Simulation summary

| crystal | symmetry | case | theory | remark | result |
|---|---|---|---|---|---|
| LaBi₂ | Cmce | (110) facet, film 4.6 angstroms in thickness | GGA-PBEsol | doubtful | near-Fermi-level density of states (DOS, window half-width ≈ 0.2 eV) 0.269 states/eV per atom |
| WMoSe4 | Pmmn | sheet, 2 layers | r2SCAN+rVV10 | - | conduction band minimum below the vacuum level 3.96 eV |
| La₂InGaO₆ | R3̄ | - | SevenNet-0 (machine-learned potential) | - | volume per atom 13.3 Å³/atom |
| Ge₂SiC | Cm | neutral germanium vacancy (next to 4 Ge), simulation box of 32 atoms | SCAN | - | near-Fermi-level density of states (DOS, window half-width ≈ 0.4 eV) 0.072 states/eV per atom |
| cristobalite-type germanium(IV) oxide | P4₁2₁2 | (001) facet, film 12.6 angstroms in thickness | r²SCAN | - | E_surf 1.69 J m-2 |
| AlGe₁₀Si | P1 | intermediate defect pair | WC | - | calculated highest occupied to lowest unoccupied eigenvalue gap 0.000 eV |
| CsGaRe₂O₆ | P4/mmm | nitrogen-on-oxygen substitution (4-fold site), dopant: N, 8.33% | GGA-PBEsol | - | a-axis lattice constant 5.921 Å; cell length c 3.801 Å; average distance from the impurity site to the 2 nearest atoms 1.850 Å; relative change in volume per atom -0.021 % |
| Bi₂Sb₂STe₃Se₂ | Pm | - | PBE+D3(BJ) | - | avg. distance from Te to its 3 NNs 3.058 Å; avg. distance from Se to its 3 NNs 2.956 Å |